Computed values

ordered TiSi$_{0.5}$Ge$_{0.5}$O$_4$ [I$\bar{4}$m2] by DFT (PBEsol) => C$_{13}$ 170.6 GPa, C$_{33}$ 407.7 GPa, C$_{44}$ 95.17 GPa, median energy of optical transitions 5.735 eV, isotropic Poisson ratio (VRH) 0.323, polycrystalline P-wave velocity 8.852 km s⁻¹